Simulation summary

We ran LC-ωPBE-D3(BJ)/SMD//B3LYP-D4 on the aqueous cleavage of the Si-C bond of Si(OH)2-CH2 in the ring Si(OH)2CH2(SiH2CH2) (a cluster model of SiC or SiCO) by F⁻ (3 further explicit waters, etchant at 1 mol/L, associative path) (remark: this method missed its lab check) and found that its Gibbs energy of activation at 25 °C taken as the largest increase from the reactants or any preceding minimum is 85.6 kJ/mol and its log10 of the reaction rate per bond in 1/s from the Eyring equation at 25 °C with 1 M etchant is -2.2.
We ran ωB97M-V/SMD//B3LYP-D4 on bond-breaking attack by aqueous H₂O₂, whose O–O bond stays intact, on the Sc–O bond of the Sc-silicate model cluster Sc(OH)₂(H₂O)–OSi(OH)₃ (alternative path (not the lowest found) with the incoming ligand adding to the metal first, 3 extra explicit waters, 1 M etchant) (remark: this method missed its lab check; rough, as a constrained structure stands in for a saddle; the metal has fewer neighbors than in many solids, so may react far more easily than its film; the metal may hold too few waters; ωB97M-V's barriers on metals are below measured ones; forms with a further bridge, which can be much lower, were left out) and found that its Gibbs energy of activation at 25 °C taken as the largest increase from the reactants or any preceding minimum is 59.8 kJ/mol.
We ran LC-ωPBE-D3(BJ)/SMD//B3LYP-D4 on Si-O hydrolysis in Si(NH₂)₂(OH)-OSiH₃ (SiON cluster model, aqueous, NH₃-assisted) (+3 explicit H2O, 1 M etchant, associative route, 2nd alternative to the lowest route found) (remark: this method missed its lab check) and found that its Gibbs energy of activation at 25 °C taken as the largest increase from the reactants or any preceding minimum is 83.8 kJ/mol.
We ran ωB97M-V/SMD//B3LYP-D4 on the cleavage of the Ti–O bond by H₃PO₄ in water for the Ti(OH)₃-OTi(OH)₃ cluster model of TiO₂ (alternative path (not the lowest found) with the incoming ligand adding to the metal first, 2 extra explicit waters, 1 M etchant) (remark: this method missed its lab check; the metal has fewer neighbors than in many solids, so may react far more easily than its film; the metal may hold too few waters; ωB97M-V's barriers on metals are below measured ones; forms with a further bridge, which can be much lower, were left out) and found that its Gibbs energy of activation at 25 °C taken as the largest increase from the reactants or any preceding minimum is 57.1 kJ/mol.
When Si-N bond breaking by F⁻(aq) in SiCN modeled as a SiF₃-NHCH₃ cluster (3 additional explicit waters, etchant concentration 1 mol/L, associative mechanism, alternative to the lowest-energy path located) is calculated with ωB97M-V/C-PCM//B3LYP-D4 (remark: this method missed its lab check; ωB97M-V's Si-N barriers are far below those from measured etch rates), the Gibbs energy of activation at 25 °C taken as the largest increase from the reactants or any preceding minimum is 40.2 kJ/mol.
When the aqueous cleavage of the Si-O bond of Si(OH)2-O in the ring Si(OH)2O(SiH2O) (a cluster model of strained SiO2) by two HF (3 additional explicit water molecules, 1 M preassociated etchant, alternative associative pathway, not the lowest path found) is calculated with ωB97M-V/C-PCM//B3LYP-D4 (remark: this method missed its lab check), the Gibbs energy of activation at 25 °C taken as the largest increase from the reactants or any preceding minimum is 49.1 kJ/mol.
We ran PBE0-D3(BJ)/SMD//B3LYP-D4 on In–P bond oxidation in In(OH)₂(H₂O)-PH₂ (InP cluster model) by aqueous H₂O₂ (1 mol L⁻¹ etchant, stepwise oxidation mechanism, no extra explicit waters) (remark: this method missed its lab check; B3LYP-D4 and ωB97M-V disagree, so the saddle may be misplaced; the metal has fewer neighbors than in many solids, so may react far more easily than its film; the metal may hold too few waters; ωB97M-V's barriers on metals are below measured ones) and found that its Gibbs energy of activation at 25 °C taken as the largest increase from the reactants or any preceding minimum is 113.1 kJ/mol and its log10 of the reaction rate per bond in 1/s from the Eyring equation at 25 °C with 1 M etchant is -7.0.
We ran DLPNO-CCSD(T)/CBS//B3LYP-D4 plus ωB97M-V/SMD solvation on the aqueous cleavage of the Si-As bond of SiF3-AsH2 (a cluster model of arsenic-doped silicon) by HF (3 additional explicit waters, etchant concentration 1 mol/L, associative mechanism, alternative to the lowest-energy path located) (remark: this method missed its lab check; a structure keeps a stray imaginary mode) and found that its Gibbs energy of activation at 25 °C taken as the largest increase from the reactants or any preceding minimum is 58.3 kJ/mol.